{"formula": "ZrTi2Se6", "sg": "P-3m1", "case": "-1.2% uniaxial strain along [1-100]", "xc": "rVV10", "average DOS within approximately ±0.2 eV of the Fermi level [states/eV per atom]": 0.281, "energy difference ΔE with respect to the unstrained lattice [meV atom⁻¹]": 0.982, "σ (uniaxial, tension positive) [GPa]": -1.126}
{"formula": "Lu2AlSi2", "sg": "No. 71", "xc": "r2SCAN+SOC", "average DOS within approximately ±0.2 eV of the Fermi level [states/eV per atom]": 0.415}
{"formula": "VFeCoSn", "sg": "F-43m", "xc": "r2SCAN-L", "average DOS within approximately ±0.2 eV of the Fermi level [states/eV per atom]": 0.436, "⟨vF⟩ [10⁵ m/s]": 2.247, "spin polarization near the Fermi level [%]": 75.15, "largest single-site spin moment (m_max) [μ_B]": 1.167}
{"formula": "Hf2NbC2", "sg": "No. 166", "xc": "DFT (PBEsol)", "average DOS within approximately ±0.2 eV of the Fermi level [states/eV per atom]": 0.670, "single-crystal elastic constant C11 [GPa]": 361.1, "single-crystal elastic constant C12 [GPa]": 76.23, "single-crystal elastic constant C13 [GPa]": 99.65, "single-crystal elastic constant C33 [GPa]": 339.1, "single-crystal elastic constant C44 [GPa]": 10.07}
{"formula": "ScAg2Si2", "sg": "No. 139", "case": "on the lattice of EuAg2Si2", "xc": "r2SCAN meta-GGA", "average DOS within approximately ±0.2 eV of the Fermi level [states/eV per atom]": 0.285}
{"formula": "La2TiNbGe2", "sg": "No. 115", "case": "+2% biaxial strain in the (001) plane, other dimensions held", "xc": "HSE06 hybrid DFT", "average DOS within approximately ±0.2 eV of the Fermi level [states/eV per atom]": 0.553, "energy difference ΔE with respect to the unstrained lattice [meV atom⁻¹]": 10.96, "average in-plane stress (tensile positive) [GPa]": 3.610}
{"formula": "PdSnSb", "sg": "F-43m", "case": "on the lattice of NiSnSb", "xc": "SCAN", "average DOS within approximately ±0.2 eV of the Fermi level [states/eV per atom]": 0.500, "⟨vF⟩ [10⁵ m/s]": 7.901}
{"formula": "SnHg4Se4Te", "sg": "No. 160", "xc": "N12", "remark": "doubtful", "average DOS within approximately ±0.2 eV of the Fermi level [states/eV per atom]": 0.279}
{"formula": "HfZrSn", "sg": "No. 107", "case": "on the lattice of HfNbSn", "xc": "optB88-vdW", "average DOS within approximately ±0.2 eV of the Fermi level [states/eV per atom]": 0.627, "⟨vF⟩ [10⁵ m/s]": 2.932}
{"formula": "Ni2Ag3", "sg": "No. 166", "xc": "r2SCAN meta-GGA", "average DOS within approximately ±0.2 eV of the Fermi level [states/eV per atom]": 0.769, "spin polarization near the Fermi level [%]": -58.13, "largest single-site spin moment (m_max) [μ_B]": 0.537}
{"formula": "CdAgBi", "sg": "P63mc", "case": "on the lattice of SrAgBi", "xc": "LDA (VWN)", "average DOS within approximately ±0.2 eV of the Fermi level [states/eV per atom]": 0.320}
{"formula": "ScMnAsO", "sg": "No. 129", "case": "+1% biaxial strain in the (001) plane, other dimensions held", "xc": "PBEsol+SOC", "average DOS within approximately ±0.2 eV of the Fermi level [states/eV per atom]": 0.545, "largest single-site spin moment (m_max) [μ_B]": 2.016, "maximum magnitude of the site-projected orbital moment [μ_B]": 0.032}
{"formula": "ScAgAlSn", "sg": "Pmmm", "case": "on the lattice of ScAgGaSn", "xc": "HSE06 hybrid DFT", "average DOS within approximately ±0.2 eV of the Fermi level [states/eV per atom]": 0.272, "⟨vF⟩ [10⁵ m/s]": 8.861}
{"formula": "La2AuO2", "sg": "I4/mmm", "xc": "r2SCAN+rVV10", "average DOS within approximately ±0.2 eV of the Fermi level [states/eV per atom]": 0.291}
{"formula": "AuAg", "sg": "No. 187", "xc": "WC", "average DOS within approximately ±0.2 eV of the Fermi level [states/eV per atom]": 0.245, "⟨vF⟩ [10⁵ m/s]": 11.94}
{"formula": "Mg2Ir2Al", "sg": "Immm", "xc": "r2SCAN-L", "average DOS within approximately ±0.2 eV of the Fermi level [states/eV per atom]": 0.386}
{"formula": "CoPdNi2", "sg": "R3m", "case": "+2.4% biaxial strain in the (0001) plane", "xc": "LDA+SOC", "average DOS within approximately ±0.2 eV of the Fermi level [states/eV per atom]": 1.367, "largest single-site spin moment (m_max) [μ_B]": 1.761, "maximum magnitude of the site-projected orbital moment [μ_B]": 0.095}
{"formula": "Sc3In", "sg": "No. 194", "case": "on the lattice of Ti3In", "xc": "HSE12s", "average DOS within approximately ±0.2 eV of the Fermi level [states/eV per atom]": 1.319}
{"formula": "CaAg2Ga3", "sg": "No. 191", "xc": "BEEF-vdW", "average DOS within approximately ±0.2 eV of the Fermi level [states/eV per atom]": 0.310}
{"formula": "NbPt2", "sg": "I4/mmm", "xc": "r2SCAN meta-GGA", "average DOS within approximately ±0.2 eV of the Fermi level [states/eV per atom]": 0.434, "⟨vF⟩ [10⁵ m/s]": 5.063, "direction-averaged ωp [eV]": 4.698, "ab-plane unscreened plasma frequency [eV]": 4.633, "Drude plasma energy ħω_p along the c axis [eV]": 4.825, "ρ0λ averaged over transport directions [10⁻¹⁶ Ω m²]": 13.48}
{"formula": "BaPdGaSi2", "sg": "No. 107", "xc": "DFT (PBEsol)", "average DOS within approximately ±0.2 eV of the Fermi level [states/eV per atom]": 0.326, "isotropic shear modulus μ (Hill approximation) [GPa]": 44.48, "Young's modulus E in the Hill approximation [GPa]": 112.8, "single-crystal elastic constant C11 [GPa]": 143.5, "single-crystal elastic constant C12 [GPa]": 39.70, "single-crystal elastic constant C13 [GPa]": 57.78}
{"formula": "Hf3In2Al", "sg": "No. 123", "xc": "r2SCAN+SOC", "average DOS within approximately ±0.2 eV of the Fermi level [states/eV per atom]": 0.581}
{"formula": "HfVSe2Te2", "sg": "No. 187", "case": "on the lattice of HfMoSe2Te2", "xc": "BEEF-vdW", "average DOS within approximately ±0.2 eV of the Fermi level [states/eV per atom]": 0.504, "spin polarization near the Fermi level [%]": 25.13, "largest single-site spin moment (m_max) [μ_B]": 1.232}
{"formula": "Sc3As2S", "sg": "No. 71", "xc": "HISS", "average DOS within approximately ±0.2 eV of the Fermi level [states/eV per atom]": 0.217}